[AM05] MgSc2GeO6 [R3], Mg_Sc⁰ defect (site 1 of 2), 40-atom cell: M_tot per cell = 0.995 Bohr magnetons, largest local magnetic moment (spin contribution) = 0.101 Bohr magnetons
[DFT-r2SCAN] Ba2LaNbO6 [R-3], Ti substituting for Nb, 1 in 4: M_tot per cell = 1 Bohr magnetons, largest local magnetic moment (spin contribution) = 0.131 Bohr magnetons
[rev-vdW-DF2] In4Se3S [P3m1], neutral H interstitial, 32-atom cell (remark: doubtful: the moment doesn't fit the electron count, so bands are partly filled on this k-mesh): M_tot per cell = 0.557 Bohr magnetons, largest local magnetic moment (spin contribution) = 0.050 Bohr magnetons
[MS-B86bl] ZrVO4F [C2/m], Va_F⁰ defect, 28-atom cell: M_tot per cell = 1 Bohr magnetons, largest local magnetic moment (spin contribution) = 0.411 Bohr magnetons